First-principles data

cubic HfWZn4 (F-43m), neutral Zn on the W site, 24-atom supercell by MS0 => density of states N(E) averaged over approximately E_F ± 0.4 eV 0.424 states/eV per atom
BaLaAu4, (11-20) film, about 7 Å thick (on the ordered crystal's own axes), with Pt for the outermost Au by r²SCAN => E_vac − E_F 3.47 eV
Ta6NbN7 (Amm2), neutral N vacancy (site 4 of 4), 28-atom cell by r²SCAN => mean radial shift ⟨Δr⟩ of the defect's first neighbours (negative if inward) 0.013 Å, largest displacement of a host atom 0.024 Å
orthorhombic BaCaZnS3 (Cmcm), neutral Ca self-interstitial, 36-atom simulation cell, with respect to the elemental phases by PBEsol => formation energy 1.43 eV
Ba2CdSb2 (Cmc21), (100) surface, 9.7 Å film by r2SCAN+SOC (remark: doubtful: it includes the strain energy of another functional's geometry) => surface energy σ 0.67 J/m^2
tetragonal AgInGeS4 (I-4), Sn replacing In, on 1 of 5 sublattice sites by WC => maximum local spin moment 0.131 μ_B
tetragonal Pd7GaAs2 (I4/mmm) by TM (remark: doubtful: it includes the strain energy of another functional's geometry) => formation energy -0.43 eV/atom
tetragonal Rb2PdBr4Cl2 (I4/mmm) by HSE06 => theoretical E_g 1.58 eV
zircon-type ZrSiO4, Ag replacing Zr, on 1 of 6 sublattice sites by PBEsol (remark: doubtful: the moment doesn't fit the electron count, so bands are partly filled on this k-mesh) => total magnetization of the cell 1.125 μ_B, maximum local spin moment 0.151 μ_B
tetragonal Ca2Ag4ZnGa3 (P-4m2) by HSE06 => density of states N(E) averaged over approximately E_F ± 0.4 eV 0.387 states/eV per atom
(010) orthorhombic MnFeB2 surface (Amm2), t_film = 7.2 Å by HSE06 => theoretical E_g 0.00 eV
(100) orthorhombic K3Na2I5 surface (Immm), t_film = 9.5 Å by LDA (remark: doubtful: it includes the strain energy of another functional's geometry) => surface energy σ 0.28 J/m^2
SrFeO6I (P312), neutral I interstitial, 27-atom cell by HSE06 (remark: not the ground state) => largest displacement of a host atom 0.412 Å
trigonal TiPtSTe3 (P3m1), neutral Pt on the Ti site, 24-atom supercell by HSE06+D3(BJ) (remark: doubtful) => total magnetization of the cell 0.350 μ_B
monoclinic Sc2STe2 (Cm) by HSE06 => theoretical minimum direct band gap 0.717 eV
(100) tetragonal MgTl2SiTe4 surface (I-42m), t_film = 8.3 Å by HSE06 => theoretical E_g 1.47 eV
(100) tetragonal LaNiGe3 surface (I4mm), t_film = 6.6 Å by LDA => theoretical E_g 0.00 eV
(010) orthorhombic Sr2Zn3O5 surface (Immm), t_film = 8.4 Å by vdW-DF3-opt1 (remark: doubtful: it includes the strain energy of another functional's geometry) => surface energy σ 0.84 J/m^2
hexagonal Mn (manganese) (P63/mmc), (0001) slab, t_film = 9.9 Å by PBEsol+DMFT => largest local d moment surviving at long times in the paramagnet 0.777 μ_B, largest instantaneous d-shell moment m_inst 2.307 μ_B, quasi-particle mass in units of the bare band mass 1.712
monoclinic Hf3ZrSe5Te3 (Cm) by rVV10 => formation energy -1.08 eV/atom
hexagonal YAgAl (P-6m2), neutral Y on the Ag site, 36-atom simulation cell, with respect to the elemental phases by HSE06 (remark: doubtful: it includes the strain energy of another functional's geometry) => formation energy 1.78 eV
Y2Rh3PdIn2 (P3m1), neutral Pd-on-Rh antisite (next to 3 In, 1 Pd, 3 Rh and 4 Y), 32-atom cell by r²SCAN => mean radial shift ⟨Δr⟩ of the defect's first neighbours (negative if inward) 0.016 Å, largest displacement of a host atom 0.052 Å
trigonal Co2Ni7 (P-31m) by PBEsol => cell volume per atom 10.4 A^3/atom
monoclinic MgRuGa2 (P21/c) by BEEF-vdW (remark: doubtful: it includes the strain energy of another functional's geometry) => formation energy -0.31 eV/atom